First-principles data

Ir(001) on LaInO3(010) (orthorhombic perovskite structure)
functional: r2SCAN+rVV10
interface distance d_int: 1.87 angstrom

largely disordered Hf3Pd electrode on amorphous alumina, with 7 O/nm² at the interface
functional: DFT (r2SCAN)
remark: a learned potential made the glass
vacuum WF of the gate electrode with the dielectric removed: 4.063 eV

1L-platinum ditelluride/1L-platinum diselenide
functional: r2SCAN+rVV10 with HSE06 band edges
remark: this method failed a lab check: barrier for holes
valence band offset ΔEv (positive if lower in PtTe2): -1.122 eV

Ti8C5(0001) [R-3m]/MgMoN2(0001) [P63/mmc]
functional: r2SCAN+rVV10
remark: this method failed a lab check: work of separation
work per unit area to separate the interface into two free surfaces: 2.27 J m-2

Si2CN4(100) [Aea2]/Cu2ZnSiTe4(110) [I-42m]
functional: r2SCAN+rVV10
work per unit area to separate the interface into two free surfaces: 0.45 J m-2
shortest distance across the interface: 1.92 angstrom
interface dipole barrier: 0.21 eV

hafnium oxide (110) [Pca21]/nickel monoaluminide (110) [Pm-3m]
functional: r2SCAN+rVV10
remark: an idealized interface; this method failed its lab check
relaxed-ion inverse interface capacitance: 0.8 m²/F
ΔEOT (relaxed ions): 0.3 angstrom

Fm-3m NiSi2(111) on R-3m Sb2Te3(0001)
functional: r2SCAN+rVV10
remark: this method failed a lab check: work of separation
work per unit area to separate the interface into two free surfaces: 0.51 J m-2

titanium aluminide (101) [P4/mmm]/yttrium niobate (22-1) [C2/c]
functional: r2SCAN+rVV10
remark: this method failed a lab check: work of separation
work per unit area to separate the interface into two free surfaces: 1.80 J m-2

TiN(111)/Si(111) interface with B substituted for Si, 1.95 x 10^14 cm^-2
functional: DFT (r2SCAN)
remark: a lone dopant may differ; an idealized interface; this method failed its lab check
relative energy when substituting for Si in the bulk-like region of Si (main interface site = 0): 1.97 eV
energy change on moving the solute from the main interface site to a substitutional site in the 6th Si atomic layer: 1.52 eV
relative energy (Si site in the 3rd Si atomic layer vs. main interface site): 0.79 eV
site energy when replacing a host atom in the second silicon atomic layer, with the main interface site taken as zero: 0.00 eV
ΔE vs. main interface site (Si site, atomic layer 1 of Si): 0.31 eV

junction between In0.9375Ga0.0625As0.5625P0.4375 and InAs0.0625P0.9375 on GaSb(001)
functional: HSE06 with spin–orbit coupling
conduction band offset ΔEc (positive if lower in In0.9375Ga0.0625As0.5625P0.4375): 0.237 eV
valence band offset ΔEv (positive if lower in InAs0.0625P0.9375): 0.136 eV
calculated band gap Eg of In0.9375Ga0.0625As0.5625P0.4375: 0.527 eV
calculated band gap Eg of InAs0.0625P0.9375: 0.901 eV

amorphous Hf0.9Mg0.1O1.9 on Ge
functional: dielectric-dependent PBE0
remark: a learned potential made the glass; this method failed its lab check
calculated insulator band gap: 5.992 eV

Fm-3m LaMg3(111) on R3m ZrCl2(0001)
functional: r2SCAN+rVV10
remark: this method failed a lab check: work of separation
work per unit area to separate the interface into two free surfaces: 0.52 J m-2